Computed values

Co (P63/mmc), freestanding 1.19 nm (0001) film, 6-atomic-layer-thick film by r2SCAN on rescaled PBEsol geometries (remark: a lower magnetic state may have been missed) -> maximum atomic magnetic moment 1.88 Bohr magnetons, lowest signed atom-resolved magnetic moment (positive along the largest moment) 1.81 Bohr magnetons, summed site magnetic moments Σm_i per 6-atom cell 11.02 Bohr magnetons
AlTi (P4/mmm), freestanding 0.7 nm (110) film, hkl in the 4-atom cell basis, number of atomic layers = 5, both surfaces terminated by Al by PBEsol on rescaled r2SCAN geometries (remark: functionals differ widely on its moments) -> maximum atomic magnetic moment 0.00 Bohr magnetons
Mo (Im-3m), free-standing [110] NW (diameter 0.6 nm), 8 atoms per unit cell by DFT (r2SCAN) (remark: magnetic here, unlike the bulk, perhaps spuriously; functionals differ widely on its moments; another spin state competes) -> maximum atomic magnetic moment 0.24 Bohr magnetons, lowest signed atom-resolved magnetic moment (positive along the largest moment) -0.24 Bohr magnetons, summed site magnetic moments Σm_i per 8-atom cell 0.00 Bohr magnetons
Nb (Im-3m), free-standing [111] NW (diameter 1.24 nm), 19 atoms per unit cell by RPBE on rescaled r2SCAN geometries (remark: functionals differ widely on its moments) -> maximum atomic magnetic moment 0.00 Bohr magnetons